compound; case; theory; remark; mean length of the bonds involved in the stretch [Å]; interatomic force constant along the bond axis, from the Cartesian Hessian [eV/Å²]; hydrogen-bonded H···C separation [Å]
hydroxyl-covered (0001) face of alpha-Al2O3 with 15.3 bridged OH groups/nm²; band of the O-H stretch of weakly hydrogen-bonded OH bonded to two Al (2 modes per cell) at the reacting site after the step O-H* + SiMe3(NMe2) → O-SiMe3* + HNMe2, 1.4 nm² cell; r2SCAN+rVV10; the product may have lower forms; 0.956; 50.7; 2.24